## clean Ru(0001), surface Ru atom (bonded to 9 Ru, and to 2 C of the adsorbate; 0.1 Å above the adsorbate-free surface's top heavy atom; one of 2 alike) beside intact adsorbed (benzene)(1,3-cyclohexadiene)ruthenium, adsorbate coverage of 0.99 per nm²
RPBE ΔSCF on r2SCAN+rVV10 geometries results
remark: its lab check passed, but had no case like this; partly dissociated, with a bond stretched by over 18%
BE(Ru 3d5/2) relative to the Fermi edge with single-line experimental calibration: 279.74 eV
Ru 3d5/2 CLS relative to the substrate component: -0.26 eV